Simulation summary

a shorted capacitor of polar (Pca21) HfO2 (111) between Ru(0001) electrodes, 6 cation planes thick, hcp Ru strained to fit the film, abrupt single-domain model, polarization counted from cubic fluorite, with 1/2 H added for each outermost cation at its top interface, polarized away from the top interface by PBEsol on r²SCAN+rVV10 geometries (remark: not checked against measurements; includes any change in the interface's reconstruction) → energy change from the stoichiometric interface, relative to H2 at 0 K, uncorrected -0.38 eV per H added
a shorted capacitor of polar (Pca21) Hf0.5Zr0.5O2 (001) between O-ended RuO2(100) electrodes, 8 cation planes thick, ordered alloy, rutile RuO2 strained to fit the film, abrupt single-domain model, polarization counted from cubic fluorite, with 1/2 H added for each outermost cation at its top interface, polarized toward the top interface by spin-polarized r²SCAN+rVV10 on geometries relaxed without spin (remark: not checked against measurements; an electrode reconstructed; an energy is sensitive to spin; the reference film became distorted at an interface; includes any change in the interface's reconstruction) → energy change from the stoichiometric interface, relative to H2 at 0 K, uncorrected -0.71 eV per H added